Simulation summary

formula & space group & case & theory & computed band gap [eV] & expt. \\
\hline
CuSnSb$_2$ & I$\bar{4}$2d & - & N12-SX & 0.00 & - \\
TaNbSe & P4mm & on the lattice of TaNbS & N12-SX & 0.00 & - \\
HgPbSSe & P2/m & at a pressure of 4.5 GPa & HSE03 & 0.00 & - \\
Mn$_2$NiGaN & P4/mmm & - & PBEsol+DMFT & 0.00 & - \\
chalcopyrite zinc germanium diarsenide & - & ε$_{biax}$ = +3% in the (100) plane, all other strains zero & HSE06 & 0.58 & unstrained ZnGeAs2 (I-42d): band gap 1.15 eV \\
CsRb$_3$Cu$_2$Sn$_2$ & Pm & biaxially strained by +0.5% in the (010) plane & HSE06 & 0.00 & - \\
C$_8$H$_8$I$_4$ & P2$_1$/c & constrained to the C$_8$H$_8$Br$_4$ lattice & PBEsol+D3 & 2.48 & - \\
PdAuSn4 & P4/mmm & - & HSEsol & 0.00 & - \\
GaBiC & R-3m & - & r2SCAN+rVV10 & 0.00 & - \\
MnCo$_3$ & P4/mmm & - & rVV10+SOC & 0.00 & - \\
Pd2Co3Ni2 & R3m & -2% biaxial strain in the (11-20) plane & PBEsol & 0.00 & - \\
ScTi$_2$BiO$_6$ & I4mm & - & HSE06 & 0.00 & - \\
Ga$_2$AlP$_2$As & Pmm2 & - & r2SCAN50 & 4.07 & - \\
In3Sb2As & I4/mmm & +1.6% uniaxial strain along [110], other dimensions held & r2SCAN & 0.00 & - \\
Ni$_3$AuInBi & P$\bar{6}$m2 & constrained to the Ni$_3$CuInBi lattice & HISS+SOC & 0.00 & - \\
Sc$_5$Ag$_4$In & P4/mmm & - & r2SCAN-L & 0.00 & - \\